Calculated properties

Crystal; Space group; Case; Functional; Remark; Result
trigonal Ge5Si2C; P3m1; +0.5% biaxial strain parallel to (0001); PET-OMat-S (machine-learned potential); -; mean atomic volume 20.1 Å3/atom
orthorhombic Al3InSb4; Pmm2; -2.25% biaxial strain parallel to (100); GGA-PBE; without LO-TO splitting; highest-frequency Γ mode without LO–TO splitting 325 cm^-1